| Crystal | Space group | Case | Method | Remark | Result | observed |
|---|---|---|---|---|---|---|
| WAl8 | I4/mmm | - | r2SCAN+rVV10 | - | DOS within ~0.2 eV of E$_{F}$ 0.460 states/eV per atom | - |
| Sr$_{3}$TiFe$_{2}$O$_{9}$ | P4/mmm | -0.8% uniaxial deformation along [110] | TASK | - | calculated energy gap 0.00 eV | - |
| In$_{2}$SSe$_{2}$ | Immm | with the lattice vectors of Sc$_{2}$SSe$_{2}$ | WC | - | DOS within ~0.2 eV of E$_{F}$ 0.367 states/eV per atom | - |
| Mn3Fe7Ni2Pd2 | P4mm | - | DFT (PBEsol) | doubtful | ΔE$_{f}$ 0.03 eV/atom | - |
| TaMoCo5Rh | P4/mmm | - | MACE-MPA-0 (machine-learned potential) | - | average volume per atom 12.4 Å3/atom | - |
| Hf$_{2}$Zr$_{3}$N$_{4}$ | P$\bar{3}$m1 | at 12 GPa | MACE-MPA-0 (machine-learned potential) | - | average volume per atom 12.6 Å3/atom | - |
| Ti$_{2}$Pt$_{2}$InSb | I$\bar{4}$2d | -1.2% isotropic strain within the (001) plane | DFT (PBEsol) | doubtful | effective mass of electrons 0.64 m_e | - |
| 4H-zinc sulfide | - | +1% isotropic strain within the (11$\bar{2}$0) plane | G0W0+BSE | - | R(589 nm) 19.27 %; refractive index at 589 nm 2.565 | unstrained ZnS (zincblende, F-43m): refractive index = 2.36 (single crystal, n0) |
| PtCu$_{5}$Al$_{4}$ | P3m1 | - | DFT (PBEsol) | - | average volume per atom 13.5 Å3/atom | - |
| Lu$_{2}$NbVO$_{8}$ | C2 | - | CAM-B3LYP | - | calculated minimum direct band gap 7.360 eV; median optical transition energy 12.53 eV | - |
| BaVO$_{3}$ | Cmmm | - | PET-OMAD-S (machine-learned potential) | - | bulk elastic modulus 187 GPa | - |
| Zn4CsN2As | P4/mmm, No. 123 | - | DFT (PBEsol) | - | average volume per atom 17.1 Å3/atom | - |
| BaSr$_{2}$Ti$_{3}$O$_{9}$ | P$\bar{3}$m1 | +0.8% uniaxial deformation along [11$\bar{2}$0] | SevenNet-0 (machine-learned potential) | - | average volume per atom 12.6 Å3/atom | - |
| Cd$_{2}$HgZnSeTe$_{3}$ | Pmm2 | - | DFT-LDA | - | ΔE$_{f}$ -0.34 eV/atom | - |
| InGa$_{4}$P$_{4}$Sb | Imm2 | - | DFT-LDA | doubtful: it includes the strain energy of another functional's geometry | ΔE$_{f}$ -0.26 eV/atom | - |
| ε-Bi2O3 | Pccn | -2.4% biaxial strain in the (001) plane | HSE12 | - | calculated energy gap 3.44 eV | Bi2O3 (phase not stated): band gap = 2.8 eV (n-type) |